Calculated properties

[DFT-PBEsol] orthorhombic barium bromide: static k value = 10.9
[DFT-PBE] H4NF in P6_3mc, #186, +2.25% shear strain between [1-100] and [0001]: static k value = 4.0
[PBE+D3(BJ)] ordered W0.5Mo0.5S2 in P-6m2, #187, -1% biaxial strain in the (0001) plane: static k value = 12.2
[DFT-PBE] ordered BaZr0.5Ti0.5O3 in P4mm, #99: static k value = 70.8